First-principles data

r2SCAN gives a (0001)-oriented Ti<sub>2</sub>Co<sub>3</sub>Ga surface (space group P-3m1, No. 164) (half a plane of Co termination above Ga) a work function Φ of 4.2 eV.

r2SCAN predicts that a (110)-oriented Nb<sub>2</sub>CrB<sub>2</sub> surface (space group P4/mbm, No. 127) (B termination above Nb<sub>2</sub>B<sub>2</sub>) has a work function Φ of 4.9 eV.

r2SCAN gives the (110) surface of CoN (space group F-43m) (ending in CoN over CoN) a work function Φ of 5.1 eV.

r2SCAN predicts that the (001) surface of TaW (space group Cm) (ending in Ta over Ta and W) has a work function Φ of 3.8 eV.

r2SCAN predicts that the (100) surface of NbCuGa2 (space group P4/mmm) (ending in NbGa over CuGa) has a work function Φ of 4.1 eV.

r2SCAN gives a (0001)-oriented Ti<sub>3</sub>TaAl<sub>2</sub> surface (space group P-3m1, No. 164) (half a plane of Ti termination above Al) a work function Φ of 3.3 eV.

r2SCAN predicts that the (100) surface plane of Ba₂BiIr₃O₁₂ (space group C2/m, No. 12) (top layer 2 O (out of BaO₅), then O) has a work function Φ of 6.3 eV.

r2SCAN predicts that a (110)-oriented Mn<sub>5</sub>Sn<sub>7</sub> surface (space group I4mm, No. 107) (2 Mn termination above MnSn<sub>3</sub>) has a work function Φ of 3.9 eV.

r2SCAN predicts that a (111)-oriented Ta<sub>8</sub>CN<sub>7</sub> surface (space group Fm-3m, No. 225) (3 N (out of 4 N) termination above 4 Ta) has a work function Φ of 5.3 eV.

r2SCAN predicts that a (100)-oriented Sc<sub>4</sub>GeTe<sub>3</sub> surface (space group I4/mmm, No. 139) (Sc<sub>4</sub>GeTe<sub>3</sub> termination above Sc<sub>4</sub>GeTe<sub>3</sub>) has a work function Φ of 3.4 eV.

r2SCAN predicts that the (001) surface of La3Ni2P2N3 (space group I4/mmm) (ending in N over La) has a work function Φ of 2.0 eV.

r2SCAN predicts that the (001) surface of LaPt2Si2 (space group P4/nmm) (ending in Si over 2 Pt) has a work function Φ of 4.7 eV.

r2SCAN predicts that a (001)-oriented Pd<sub>2</sub>Al surface (space group Pnma, No. 62) (Pd termination above Al) has a work function Φ of 4.5 eV.

r2SCAN predicts that the (001) face of RhSi (rhodium silicide) (space group P2<sub>1</sub>/c, No. 14) (Rh termination above Si) has a work function Φ of 4.6 eV.

r2SCAN predicts that the (110) surface of LuNi4Au (space group F-43m) (ending in 2 Ni over LuNi2Au) has a work function Φ of 4.1 eV.

r2SCAN predicts that the (21-30) surface of TmCuSn (space group P63/mmc) (ending in Cu (out of CuSn) over Sn (out of CuSn) and 2 Tm) has a work function Φ of 4.1 eV.

r2SCAN predicts that the (10-10) surface of SrPd2Cu3 (space group P6/mmm) (ending in Pd over 2 Cu) has a work function Φ of 4.9 eV.

r2SCAN gives a (10-10)-oriented CaPdPb surface (space group P-62m, No. 189) (half a plane of CaPdPb termination above Pb) a work function Φ of 3.6 eV.

r2SCAN gives a (101)-oriented Os<sub>2</sub>Al<sub>3</sub> surface (space group I4/mmm, No. 139) (Al termination above Al and Os) a work function Φ of 4.0 eV.

r2SCAN predicts that a (101)-oriented ZrTaSb surface (space group I4/mmm, No. 139) (Zr termination above Ta) has a work function Φ of 3.9 eV.

r2SCAN gives a (011)-oriented CaV<sub>3</sub>Sb<sub>4</sub> surface (space group Fmmm, No. 69) (Sb termination above Sb) a work function Φ of 4.3 eV.

r2SCAN predicts that a (102)-oriented CuAgZn<sub>2</sub> surface (space group P4/mmm, No. 123) (Zn termination above CuAg) has a work function Φ of 4.7 eV.

r2SCAN+rVV10 gives a (10-1)-oriented La<sub>6</sub>PS<sub>5</sub> surface (space group C2/m, No. 12) (La<sub>6</sub>PS<sub>5</sub> termination above La<sub>6</sub>PS<sub>5</sub>) a work function Φ of 2.2 eV.

r2SCAN+rVV10 predicts that a (010)-oriented Ba<sub>3</sub>O surface (space group Cmme, No. 67) (Ba termination above Ba and O) has a work function Φ of 2.8 eV.

r2SCAN gives a (001)-oriented CaGaN surface (space group P4/nmm, No. 129) (Ca termination above N) a work function Φ of 1.9 eV.

r2SCAN gives a (10-11)-oriented Dy<sub>2</sub>Co<sub>7</sub>B<sub>3</sub> surface (space group P6/mmm, No. 191) (Dy termination above CoB and 3 Co) a work function Φ of 3.7 eV.

r2SCAN predicts that a (100)-oriented RuPS surface (space group P2<sub>1</sub>/c, No. 14) (S termination above Ru) has a work function Φ of 4.9 eV.

r2SCAN predicts that a (20-21)-oriented LaCo<sub>3</sub>Ga<sub>2</sub> surface (space group P6/mmm, No. 191) (2 Ga termination above 2 Co) has a work function Φ of 4.0 eV.

r2SCAN gives a (001)-oriented Co<sub>5</sub>Al<sub>4</sub>Ge surface (space group P4/mmm, No. 123) (half a plane of Ge termination above Co) a work function Φ of 4.7 eV.

r2SCAN gives a (0001)-oriented Ba<sub>4</sub>Mn<sub>3</sub>ScO<sub>12</sub> surface (space group R-3m, No. 166) (Mn termination above Ba) a work function Φ of 3.8 eV.

r2SCAN gives a (010)-oriented Ho<sub>3</sub>Co<sub>2</sub>Ge<sub>3</sub> surface (space group Cmcm, No. 63) (2 Ho termination above 2 Ge) a work function Φ of 3.0 eV.

r2SCAN gives a (100)-oriented CoIr<sub>4</sub> surface (space group I4/m, No. 87) (Co termination above Ir) a work function Φ of 4.7 eV.